rev-vdW-DF2//r2SCAN+rVV10 gives the reaction Mo(cht)(CO)3 → Mo(cht)(CO)2* + CO (Mo(cht)(CO)3 = tricarbonyl(cycloheptatriene)molybdenum) at a full inhibitor layer of bis(dimethylamino)dimethylsilane (bound by SiMe2(NMe2)2 + H* → SiC4H12N* + C2H7N; 1.8 per nm²) on amorphous Al2O3 with 7.2 OH per nm² (1.11 nm² cell) (remark: not checked against measurements; from a constrained structure, not a true saddle; one patch of a glass that a learned potential made; the constraint may raise the top; the slab has a lower form) a transition-state energy (relative to the separated reactants) of 1.99 eV, an activation barrier (from the adsorbed state) of 2.59 eV and a shift of the transition-state energy by the inhibitor (inhibited less uninhibited surface, each at its best site) of 1.56 eV.
rev-vdW-DF2 on r2SCAN+rVV10 geometries gives the reaction Si-O + HF → Si-F + H-O of one molecule with one Si-O bond in a-SiO2 after densification (mean over 3 typical bonds) (remark: barely checked against measurements; the glass is a bond-switching model; probably about 0.2 eV too low, to judge by coupled cluster on molecules; at some sites the attacked bond doesn't fully break) a transition-state energy (relative to the free gas and the empty glass) of 1.12 eV and an activation barrier (from the molecule's lowest state beside the bond) of 0.91 eV.
rev-vdW-DF2//r2SCAN+rVV10 gives the reaction Mo(CO)6 → Mo(CO)5* + CO* at a full inhibitor layer of octylphosphonic acid (bound by OctPO3H2 → PC8H18O3* + ½ H2; 5.4 per nm²), less one molecule per cell, on clean W(110) surface (1.48 nm² cell) (remark: not checked against measurements; the inhibitors move aside, over an unknown barrier; the reference layer relaxed to a lower form; the top may be a constrained point on the way into the layer) a transition-state energy (relative to the separated reactants) of 3.90 eV and a shift of the transition-state energy by the inhibitor (inhibited less uninhibited surface, each at its best site) of 8.74 eV.
rev-vdW-DF2//r2SCAN+rVV10 predicts that the reaction Ru(EtCp)(dmpd) → C14H19Ru* + H* (by C-H scission; Ru(EtCp)(dmpd) = (2,4-dimethylpentadienyl)(ethylcyclopentadienyl)ruthenium) at a full inhibitor layer of acetic acid (bound by AcOH → C2H3O2* + ½ H2; 7.6 per nm²) on clean Ru(0001) surface (1.57 nm² cell) (remark: not checked against measurements; from a constrained structure, not a true saddle; the inhibitors move aside, over an unknown barrier) has a transition-state energy (relative to the separated reactants) of 3.52 eV, an activation barrier (from the adsorbed state) of 3.93 eV and a shift of the transition-state energy by the inhibitor (inhibited less uninhibited surface, each at its best site) of 4.69 eV.